Crystal  Symmetry  System  Functional  Remark  Result  measured
the aqueous cleavage of the In-O bond of In(OH)2(H2O)-OGa(OH)2(H2O) (a cluster model of an oxide of In, Ga, Zn or Sn, such as IGZO or ITO) by HCl  -  3 further explicit waters, etchant at 1 mol/L, its parts already together, a path on which the metal first binds the new group  ωB97M-V/C-PCM//B3LYP-D4  this method missed its lab check; the metal has fewer neighbors than in many solids, so may react far more easily than its film; the metal may hold too few waters; ωB97M-V's barriers on metals are below measured ones; forms with a further bridge, which can be much lower, were left out  activation free energy at 25 °C (largest rise from the reactants or any earlier minimum) 46.4 kJ mol⁻¹; log10 of the Eyring rate constant per bond (s⁻¹) at 25 °C and 1 M preassociated etchant 4.7  -
dissociative electron capture by Si(CF3)F2 in the gas phase giving SiF2 + CF3⁻  -  -  ωB97M-V//ωB97X-D3(BJ)  not checked against measurements  thermodynamic threshold energy at 0 K -0.54 eV  -
rutile GeO2  P4_2/mnm  F-N pair (F(O)–N(O)), in its lowest form at each charge  DFT-HSE06  not checked against measurements  ΔE^f (q = 0, hydrostatic, ΔV/V0 = -1.5%) 84 meV; ΔE^f (q = 0, hydrostatic, ΔV/V0 = +1.5%) -84 meV; formation enthalpy change of the defect in charge state 0 with -2% equibiaxial strain in the (001) plane 137 meV; formation enthalpy change of the defect in charge state 0 with +2% equibiaxial strain in the (001) plane -156 meV; change in defect formation energy at -1% strain under uniaxial stress along [100], charge state 0 19 meV; change in defect formation energy at +1% strain under uniaxial stress along [100], charge state 0 -21 meV  -
thermal ALD recipe for NiSi2 on silicon-terminated NiSi2(111) with NiCl2·TMEDA dosed before Si2H6  -  doses: 10 Pa for 2 s then 100 Pa for 10 s, with 5 s purges, tmeda: tetramethylethylenediamine  a mean-field microkinetic model on r2SCAN+rVV10//rev-vdW-DF2 (worse than guessing on published processes)  this model missed its lab check; growth from the precursor alone may be false; the model has no sink for the precursor's carbon, so any that stays limits growth; some by-products' volatility is assumed; the precursor may be bound too weakly, as this method favours another spin; saturation is unsure, as dense layers rebuild the surface; self-limited growth; the amount may depend on the film's assumed reach  net growth per cycle (GPC) of Ni at 300 °C 8.4 atoms/nm²; net growth per cycle (GPC) of Si at 300 °C 17 atoms/nm²; net growth per cycle (GPC) of Ni at 400 °C 20 atoms/nm²; net growth per cycle (GPC) of Si at 400 °C 40 atoms/nm²  -
amorphous In-Ga-Zn oxide (In:Ga:Zn = 2:2:1)  -  O atom (neighbours Ga at 1.92 Å (which has 4 O), In at 2.15 Å (6 O), In at 2.36 Å (6 O), In at 2.39 Å (6 O); 2.35 Å from the defect) at interstitial H (charge -1; as H on metal; nearest metals Ga at 1.5 Å, Ga at 2.5 Å, In at 2.6 Å, In at 3.0 Å and In at 3.1 Å)  DFT-r2SCAN  such values missed their lab check; a learned potential made the glass; usually not the lowest form at this charge; includes a lasting rearrangement of the glass  C_Q (e²qQ/h) of ¹⁷O 3.14 MHz; EFG asymmetry parameter η 0.73  -
InGaZnO4 in the amorphous state  -  In atom (bonded to 4 O; 3.28 Å from the defect) at an O vacancy holding one H (charge -1; as H on metal; the missing O was bonded to 2 Ga and 1 Zn; nearest metals Zn at 1.6 Å, Ga at 1.8 Å, Ga at 1.9 Å, Zn at 3.2 Å and In at 3.3 Å)  LAK on r2SCAN geometries  such values missed their lab check, which had only other elements; a learned potential made the glass; it may ionize in a larger cell; metals trap two of the electrons, and in HSE06 such forms are almost never as stable as charge +1  ¹¹⁵In NMR quadrupolar coupling parameter C_Q -223 MHz  -
gas-phase dissociative electron attachment e⁻ + Si(CH2Ph)F3 → SiF3⁻ + CH2Ph  -  -  PBE0-D3(BJ)//ωB97X-D3(BJ)  not checked against measurements  thermodynamic threshold energy at 0 K 1.30 eV  -
zinc-blende GaAs  F-43m  Co on Ga's site, charge -1, 3 unpaired electrons, no free-carrier scattering, 1e20 defects/cm³  PBEsol (partly with r2SCAN force constants) + T-matrix and Boltzmann transport  the same calculation in r2SCAN missed its lab check on dopants that give free carriers; leaves out scattering by the defect's spin or reorientation; the change in the bonds probably reaches beyond the atoms calculated  mean inverse phonon lifetime at 0.5 THz from the defect mass difference alone 0.00033 ns⁻¹; mean inverse phonon lifetime at 1 THz from the defect mass difference alone 0.0067 ns⁻¹; mean inverse phonon lifetime at 1.5 THz from the defect mass difference alone 0.062 ns⁻¹; mean inverse phonon lifetime at 2 THz from the defect mass difference alone 0.51 ns⁻¹; mean inverse phonon lifetime at 3 THz from the defect mass difference alone 1.4 ns⁻¹; mean inverse phonon lifetime at 4 THz from the defect mass difference alone 0.21 ns⁻¹  -
near-interfacial V_O defect with one F atom added, a-Al2O3 on a-SiO2  -  0.6 Å into the amorphous Al2O3 from interface 1  DFT-HSE06  one site in one model; the glass itself may hold the carrier; includes a wider rearrangement of the stack; an unsure charge correction; this method missed its lab check  (+1/-1) charge transition level above the a-Al2O3 VBM 4.65 eV  -
amorphous In-Ga-Zn oxide (In:Ga:Zn = 3:2:1)  -  O atom (bonded to 1 In, 1 Ga and 1 Zn; 2.55 Å from the defect) at an O vacancy holding two H (charge 0; as two H on metals; the missing O was bonded to 2 In and 1 Zn; nearest metals In at 2.0 Å, Zn at 2.3 Å, In at 2.4 Å, Ga at 2.8 Å and Ga at 3.4 Å)  LAK on r2SCAN geometries  such values missed their lab check; a learned potential made the glass  C_Q (e²qQ/h) of ¹⁷O 5.17 MHz  -
clean ruthenium (0001) surface  -  reaction CoCp(CO)2 → Co(C5H5)(CO)* + CO* (CoCp(CO)2 = dicarbonyl(cyclopentadienyl)cobalt) at a full inhibitor layer of aniline (bound by aniline → C6H6N* + ½ H2; 1.9 per nm²), 1.57 nm² cell, gas at 10 Pa  transition-state theory on optB88-vdW//r2SCAN+rVV10  not checked against measurements; its electronic state is in doubt; the product can fall back, so it assumes a further step that takes 1 s; with estimated vibrations  log₁₀ of the net reaction rate per surface site (s⁻¹) at 150 °C, side reactions ignored 4.3; log₁₀ of the net reaction rate per surface site (s⁻¹) at 250 °C, side reactions ignored 4.2; log₁₀ of the net reaction rate per surface site (s⁻¹) at 350 °C, side reactions ignored 4.1  -
bare cubic TaN(100), distorted  -  surface Ta atom (bonded to 5 N, and to F of the adsorbate; 0.5 Å below the adsorbate-free surface's top heavy atom; one of 4 alike) beside reacted SF6 (split into F2S (on Ta) and 4 × F (on Ta)), coverage 0.65 per nm²  r2SCAN+rVV10  the thin slab distorts; the surface is metastable, as it has a lower form; other products may be lower  shortest Ta–N bond 2.17 Å; largest bond length d(Ta–N) 2.31 Å; interatomic distance of the Ta-F bond (substrate to adsorbate) 1.90 Å  -
a-SiO2 slab with 4.1 surface OH per nm²  -  reaction O-H* + HfCl4 → O-HfCl3* + HCl at a full inhibitor layer of butyl(dimethylamino)dimethylsilane (bound by SiMe2(nBu)(NMe2) + H* → SiC6H15* + C2H7N; 2.1 per nm²), less one molecule per cell,, 1.45 nm² cell  HSE06-D3(BJ)//r2SCAN+rVV10  not checked against measurements; one patch of a glass that a learned potential made; the slab has a lower form  ETS − E(separated reactants) -0.44 eV; activation energy Ea referenced to the adsorbed state 0.61 eV; change in transition-state energy due to the inhibitor (inhibited − uninhibited, most favorable site on each) 0.29 eV; reaction energy before product desorption, relative to the separated reactants -0.80 eV; reaction energy including product desorption, relative to the separated reactants -0.50 eV  -
reactant complex (RC) for the ligand-exchange reaction SiCl(CH3)3 + AlH3 → SiH(CH3)3 + AlH2Cl in the gas phase  -  singlet  r2SCAN-D4//ωB97X-D3(BJ)  not checked against measurements  ΔH(298 K) relative to separated reactants -49.0 kJ mol⁻¹  -
gaseous SbH2(NHMe)  -  name: dihydrido(methylamido)antimony  ωB97M-V//ωB97X-D3(BJ)  the ion is at best metastable  Sb 5p character of the excess-electron orbital in the relaxed anion 59 %; N 2p character of the excess-electron orbital in the relaxed anion 18 %; H 1s character of the excess-electron orbital in the relaxed anion 11 %; excess-electron orbital weight outside the occupied free-atom shells (relaxed anion) 6 %; excess-electron orbital RMS radius (optimised anion) 2.3 Å  -
gas-phase dissociation AlH2Me⁻ → AlHMe⁻ + H  -  -  ωB97M-V//ωB97X-D3(BJ)  not checked against measurements  D(0 K) 2.75 eV  -
diamond cubic Si  Fd-3m  B on Si's site next to interstitial C, charge +1, C3v symmetry, local vibrational mode: the 2nd highest of 2  DFT-r2SCAN  the structure may be metastable in r2SCAN  vibrational frequency in the harmonic approximation 620 1/cm; harmonic mode frequency ω (64-site supercell, Brillouin zone sampled at one point) 621 1/cm; harmonic LVM frequency (defect carbon as ¹³C instead of ¹²C) 610 1/cm; mode wavenumber in the harmonic approximation (defect B as B-10 rather than B-11) 626 1/cm; wavenumber ν̃ in the harmonic approximation (Si-30 replacing one Si-28 atom 1.91 Å away from the defect's B) 613 1/cm  -
OCH2CF3 + H⁻ channel of DEA to gaseous CF3CH2OH  -  parent molecule: 2,2,2-trifluoroethanol  B2GP-PLYP-D3(BJ)//ωB97X-D3(BJ)  not checked against measurements  thermodynamic threshold energy at 0 K 3.93 eV  -
ordered Ga0.125Al0.875N  Cm  Cr interstitial defect (Cr(i)), an ordered alloy  DD-RSH-CAM  a lower state may be missing; this method missed its lab check on levels  E_ZPL (electron capture, initial charge +3) 3.61 eV; structural relaxation energy after a defect of charge +3 captures an electron 0.96 eV; vertical emission energy for radiative electron capture by the +3 state 2.65 eV; PL FWHM (300 K, electron capture, initial charge +3) 0.71 eV  -
amorphous In-Ga-Zn oxide (In:Ga:Zn = 3:1:1)  -  Zn atom (neighbours O at 1.96, 1.99, 2.01 and 2.38 Å; H at 1.66 Å; nearest metal Ga at 2.94 Å; 1.66 Å from the defect) at an O vacancy holding one H (charge -1; as H on metal; the missing O was bonded to 2 In and 2 Zn; nearest metals Zn at 2.0 Å, In at 2.3 Å, In at 2.4 Å, Ga at 2.5 Å and Zn at 2.6 Å)  DFT-r2SCAN  such values missed their lab check; a learned potential made the glass; it may ionize in a larger cell; metals trap two of the electrons, and in HSE06 such forms are almost never as stable as charge +1  ⁶⁷Zn quadrupolar coupling constant C_Q 20.2 MHz; EFG asymmetry parameter η 0.22  -
gas-phase dissociative ionization e⁻ + TaCl(OMe) → TaCl⁺ + OCH3 + 2 e⁻  -  -  B2GP-PLYP-D3(BJ)//ωB97X-D3(BJ)  not checked against measurements; a ground state's spin is unsure  thermodynamic threshold energy at 0 K 13.00 eV  -
SiH2I2 on Si-terminated tetragonal MoSi2(112)  -  -  detailed balance with unit sticking on rev-vdW-DF2  this method missed its lab check on binding energies  log10 of the desorption rate constant in s⁻¹ at 200 °C 10.6; log10 of the desorption rate constant in s⁻¹ at 300 °C 11.6; log10 of the desorption rate constant in s⁻¹ at 400 °C 12.3  -
Mo  Im-3m  (320) face, unreconstructed, vicinal to (110)  RPBE on rescaled PBEsol geometries  not checked against measurements  work function 4.1 eV  Mo (Im-3m): work function = 4.53 eV (approximate, electrode metal)
polar orthorhombic (Pca21) HfO2 with Sc on 6.25% of the cation sites and compensating vacancies on 1.56% of the O sites  -  (001) film at 0% biaxial strain, one quasi-random Hf30Sc2O63 cell  r2SCAN+rVV10  not checked against measurements  mean static relative permittivity at constant strain 20.8; out-of-plane static dielectric constant at fixed strain 21.7; average ion-clamped dielectric constant ε∞ 4.70; ε11^S (static, a = long axis) 18.5; static dielectric constant along b at fixed strain 22.1; ε33^S (static, polar axis c) 21.7  -
gas-phase reaction TaCl5(OH2) → TaCl5 + H2O  -  -  CCSD(T)//PBE0-D3(BJ)  not checked against measurements  bond dissociation enthalpy at 298 K 69.8 kJ mol⁻¹  -
Rh(111)/double-layer graphene coincidence interface containing Cl  -  one solute atom per 0.81 nm², matched at 13:16 surface cells, rotated by 13.9°, graphene strained by -1.6% and -1.6%  rev-vdW-DF2  not checked against measurements; an idealized interface, with no sites tried inside the graphene  solute segregation energy to the lowest-energy site from a substitutional site in bulk Rh (negative if bound) -2.75 eV  -
S substituting for Si at the metastable form of the coincidence interface of C54 TiSi2(001) with N-terminated wurtzite AlN(000-1)  -  one solute atom per 0.79 nm², matched at 4:9 surface cells, rotated by 0.1°, AlN strained by 2.5% and 1.9%, with a the shortest axis and c the longest  RPBE  not checked against measurements; an idealized interface, with no sites tried inside the AlN; the clean interface may be only metastable; the solute relaxes over 1 Å off that site  min E_seg vs. substitutional solute in bulk TiSi2 (E_seg < 0: segregation favored) -0.62 eV  -
Ti  P6_3/mmc  O interstitial at a prismatic ⟨a⟩ edge dislocation, Burgers vector 1/3⟨11-20⟩, line along [0001], glide plane (1-100), one defect per 9.2 Å of line  RPBE on PBEsol geometries  the same calculation in r2SCAN missed its lab check in other metals; may be wrong, to judge by measurements  Eb to the dislocation, positive if attractive 0.08 eV  -
gaseous SeCl(NMe2)  -  name: chloro(dimethylamido)selenium  CCSD(T)//ωB97X-D3(BJ)  not checked against measurements  vertical IE 8.79 eV; first adiabatic ionization energy 8.22 eV; adiabatic electron affinity (anion is a weakly bound complex of fragments) 1.61 eV; anion VDE (anion is a weakly bound complex of fragments) 4.15 eV  -
IrCl(CO)3 + AlH3 → IrH(CO)3 + AlH2Cl (gas-phase ligand exchange)  -  -  CCSD(T)//ωB97X-D3(BJ)  not checked against measurements  enthalpy change from reactants to products at 298 K -92.3 kJ mol⁻¹  -
gaseous POCl⁻  -  doublet, anion of: chlorooxophosphorus  ωB97X-D3(BJ)  -  ω_1 (harmonic, 3 modes in ascending order) 231 1/cm; ω_2 (harmonic, 3 modes in ascending order) 358 1/cm; ω_3 (harmonic, 3 modes in ascending order) 1161 1/cm  -
Ni2LiSi  Fm-3m  -  RPBE  not checked against measurements  ρ₀λ product (constant mean free path approximation) 6.54 ×10⁻¹⁶ Ω m²  -